With HSE06, we obtain for Lu_W point defect in suspended monolayer 2H-WSe2 (remark: such sites, shapes and spins missed their lab check) a distance from Lu to the nearest Se atom, charge state q = +1 of 2.67 Å, a Bader charge of the Lu atom in charge state +1 of 1.72 e, a distance from Lu to the nearest Se atom, charge state q = 0 of 2.69 Å, a Bader charge of the Lu atom in charge state 0 of 1.71 e, a distance from Lu to the nearest Se atom, charge state q = -1 of 2.68 Å and a Bader charge of the Lu atom in charge state -1 of 1.70 e.